DFT results

1. BiAsS₃ [P3̄m1, No. 164]: r2SCAN+rVV10 volumetric mass density 5.37 g/cm^3, energy relative to the most stable decomposition products 117 meV atom⁻¹, atomization energy per atom 3.16 eV per atom
2. Ca₄O₃ [P3̄m1, No. 164]: r²SCAN volumetric mass density 2.92 g/cm^3, energy relative to the most stable decomposition products 45 meV atom⁻¹, atomization energy per atom 5.12 eV per atom, density of states at the Fermi level 0.11 per eV per atom
3. MnSn₃ [P1̄, No. 2]: r²SCAN volumetric mass density 7.05 g/cm^3, energy relative to the most stable decomposition products 127 meV atom⁻¹, atomization energy per atom 3.15 eV per atom, density of states at the Fermi level 0.48 per eV per atom
4. Ca₂MgI₆ [P3̄1m, No. 162]: r²SCAN volumetric mass density 4.17 g/cm^3, energy relative to the most stable decomposition products 75 meV atom⁻¹, atomization energy per atom 3.07 eV per atom
5. Ga₃Se₄ [P4̄3m, No. 215]: r2SCAN+rVV10 volumetric mass density 4.93 g/cm^3, energy relative to the most stable decomposition products 141 meV atom⁻¹, atomization energy per atom 3.39 eV per atom, density of states at the Fermi level 0.36 per eV per atom
6. LuNbO₃ [Pbca, No. 61]: r²SCAN volumetric mass density 8.51 g/cm^3, energy relative to the most stable decomposition products -38 meV atom⁻¹, atomization energy per atom 7.14 eV per atom
7. Rb₃Li₄TlCo₆W₄O₂₂ [P1, No. 1]: r2SCAN+U volumetric mass density 4.93 g/cm^3, energy relative to the most stable decomposition products 57 meV atom⁻¹
8. Fe₈VS₈ [Fm3̄m, No. 225]: r²SCAN volumetric mass density 4.28 g/cm^3, energy relative to the most stable decomposition products 32 meV atom⁻¹, atomization energy per atom 4.43 eV per atom, density of states at the Fermi level 0.42 per eV per atom